First-principles data

Q: What does DD-r²SCAN give for F on O's site next to Sc on Hf's site in monoclinic HfO2 [P21/c] (in its lowest form at each charge) (remark: the supercell may bias an open shell's anisotropy; not checked against measurements)?
A: The slope of defect formation energy vs. (001) biaxial tensile strain, charge state -1, Fermi level at VBM is -32 meV/% and the strain derivative of the defect formation energy under uniaxial tension along [100], charge state -1, Fermi level at the VBM is -85 meV/%.